DFT results

With r2SCAN+rVV10//rev-vdW-DF2, we obtain for SiH4 adsorbed on Si-terminated HfSi(210) (axes b < c < a) (remark: the same calculation in rev-vdW-DF2 missed its lab check) an adsorption energy (negative if bound) of -1.31 eV.

Calculations on the reaction CH3OH* → CH3* + OH* on Rh(211) precovered with 1.7 hfac per nm² (1.78 nm² cell, hfac: hexafluoroacetylacetonate) with harmonic transition-state theory on optB88-vdW//rev-vdW-DF2 (remark: the same calculation in rev-vdW-DF2 missed its lab check on clean surfaces' barriers; the layer has a lower arrangement that the search missed; the search may have missed a lower arrangement of the layer) yield a log10 of the forward rate constant in s⁻¹ (200 °C) of -1.6, a log10 of the forward rate constant in s⁻¹ (300 °C) of 1.1, a log10 of the forward rate constant in s⁻¹ (400 °C) of 2.9 and a log10 of the backward rate constant in s⁻¹ (300 °C, per site at unit coverages) of -4.5.

Calculations on an O atom (bonded to 2 In and 1 Zn; 3.12 Å from the defect) at an O vacancy with one H 2.2 Å away (charge -1; as H on metal; the missing O was bonded to 1 In and 3 Zn; the metals nearest to the vacant site are Zn at 1.5 Å, In at 1.9 Å, Zn at 2.4 Å, Zn at 2.5 Å and Zn at 3.7 Å) in amorphous oxide with a metal composition of In:Ga:Zn = 2:1:2 with LAK on r2SCAN geometries (remark: such values missed their lab check; a learned potential made the glass; metals trap two of the electrons, and in HSE06 such forms are almost never as stable as charge +1) yield a quadrupole coupling C_Q of ¹⁷O of 4.08 MHz.

With DD-r2SCAN, we obtain for a Si-on-Hf antisite complexed with N incorporated on the O sublattice in HfSiO₄ in I4₁/amd, No. 141 (ground-state structure at each charge state q) (remark: not checked against measurements) a relaxation volume (charge 0) of -10.3 Å³.

With HSE, we obtain for C interstitial near the amorphous HfO₂/amorphous InGaZn₄O₇ interface (4.5 Å into the amorphous InGaZn4O7 from interface 2, bonded to 3 O at charge +4, bonded to 1 Ga + 2 O at charge +2) (remark: one site in one model; the glass itself may hold the carrier; not converged with the cell's size; this method missed its lab check; includes rebonding) a mass-weighted displacement ΔQ between the charge states (+4/+2) of 22.3 amu^½ Å.

With r²SCAN, we obtain for the recoil ejection of O from the surface of fluorinated anatase TiO2(101), with 5.2 terminal F and 5.2 bridging F per nm² (1.16 nm² slab at 0 K, O launched along the outward normal from 1.99 Å below the top atom, 3 bonds to substrate Ti) a mean length of its O-Ti bonds to the surface (before the kick) of 1.96 Å, a Bader charge of the kicked O (before the kick) of -1.14 e and a mean Bader charge of the Ti bonded to it (before the kick) of 2.33 e.

With HSE06 (partly with r2SCAN force constants) + T-matrix and Boltzmann transport, we obtain for an interstitial As atom in 3C-GaP (net charge -1 per defect, number density 1 x 10^20/cm^3, scattering by free charge carriers excluded) (remark: the same calculation in r2SCAN missed its lab check on dopants that give free carriers; the defect's scattering is probably a little low; from a small supercell, whose images affect the defect strongly) a reduction of the lattice thermal conductivity at 300 K of 78 % and an added thermal resistivity at 300 K of 31 m K/kW.

Calculations on CH₂CH_ads → CH₂C_ads + H_ads on aluminum-terminated Ni₂Al₃(101̄1) with RPBE//rev-vdW-DF2 (remark: not checked against measurements) yield a reaction energy (each species adsorbed separately) of -0.33 eV.

With r2SCAN+rVV10, we obtain for the reaction AsH3(g) → AsH2* + H* (dissociative adsorption; AsH2 goes to the Al atom and H to the N atom) at two bonded surface atoms (bare Al and bare N) on clean (101̄0)-oriented AlN surface (slab area 1.23 nm² per cell) a zero-point correction to the activation barrier (from the adsorbed state) of -0.10 eV, a zero-point correction to the transition-state energy (relative to the separated reactants) of -0.03 eV, a zero-point correction to the adsorption energy before reaction of 0.07 eV and a zero-point correction to the reaction energy (from the separated reactants to the product) of 0.12 eV.

With ωB97M-V/SMD//B3LYP-D4, we obtain for the second intermediate in the aqueous cleavage of the B-O bond of B(OH)2-OSi(OH)3 (a cluster model of borosilicate glass) by HF (no further explicit waters, etchant at 1 mol/L, associative path; at this point: adduct) a B-O Wiberg bond order (bond to the leaving group) of 0.82, an intrinsic atomic orbital charge on the central B of 0.99 e, an intrinsic atomic orbital charge on the leaving O of -0.92 e and a B-F Wiberg bond order (new bond) of 0.73.

With PBEsol on HSE06 geometries, we obtain for S incorporated on the O sublattice complexed with As incorporated on the Si sublattice in α-quartz SiO₂ (charge 0, spin 1/2, about C1 symmetry, nucleus: O with 1 Si at 1.63 Å and 1 As at 1.79 Å, 4.02 Å from the atom with the most spin) an isotropic ¹⁷O hyperfine coupling a of -88.8 MHz, an axial ¹⁷O hyperfine coupling b (A∥ = a + 2b) of -30.1 MHz, a quadrupole coupling eQVzz/h of ¹⁷O of -5.85 MHz and a net spin on the atom (in its Voronoi cell) of 0.179 electrons.

With r²SCAN, we obtain for an O atom (bonded to 3 Ga; 2.77 Å from the defect) at interstitial H (charge -1; as a hydroxyl; nearest metals Ga at 2.4 Å, Ga at 2.5 Å, Ga at 2.9 Å, Ga at 3.0 Å and Ga at 3.2 Å) in amorphous oxide of Ga and Zn in the atomic ratio 5:1 (remark: such values missed their lab check; a learned potential made the glass; metals trap two of the electrons; includes a lasting rearrangement of the glass) a quadrupole coupling C_Q of ¹⁷O of 5.03 MHz and a field-gradient asymmetry η of 0.16.

Calculations on the band of the bend of SiH bonded to three Ru (mixed with the antisymmetric stretch of H bonded to Ru and Si; the lower in wavenumber of 2 such; 2 modes per cell) at the reacting site before the step SiH3* → SiH2* + H* (earlier: SiH4 dissociates at its bond to H) on uncovered (0001) face of ruthenium (supercell cross-section 1.0 nm²) with rev-vdW-DF2 (remark: not checked against measurements; other bonds also changed, which the equation doesn't show) yield an infrared intensity (per cell, field normal to the surface) of 0.0 km/mol.

Calculations on one impact of a neutral 25 eV Ar atom on bare a-Al₂O₃ (impacting along the normal, in-plane distances 0.83 Å from O (1.5 Å below the top) and 1.21 Å from Al (1.9 Å below the top), at 0 K, when the force on the projectile peaks) with RPBE on r2SCAN geometries (remark: not checked against measurements; one trajectory, not a mean; a learned potential made the glass) yield a potential energy (relative to the slab at rest and the projectile far away) of 9.26 eV.

Calculations on the reaction PH3(g) + Cl* → PH2* + HCl(g) (exchange with a surface group; the molecule's H atom bonds to the surface group's Cl atom, and the rest of the molecule stays on the surface) at a surface In atom on otherwise unpassivated InAs(110) surface (adjacent As-H group, surface supercell of 1.57 nm²) with rev-vdW-DF2//r2SCAN+rVV10 (remark: not checked against measurements; no saddle was found; the barrier may be largely the molecule's release from another site) yield an activation barrier (from the adsorbed state) of 1.68 eV.

Calculations on the transition state of the gas-phase protolysis Hf(N(CH3)2)3Cp + HI → Hf(N(CH3)2)3I + CpH (along the singlet reaction coordinate) with ωB97X-D3(BJ) yield a Hf-C distance (breaking bond) of 2.61 Å, a Hf-C Mayer bond order (breaking bond) of 1.04, a H-I distance (breaking bond) of 2.64 Å, a H-I Mayer bond order (breaking bond) of 0.14, a Hf-I distance (forming bond) of 5.39 Å and a Hf-I Mayer bond order (forming bond) of 0.00.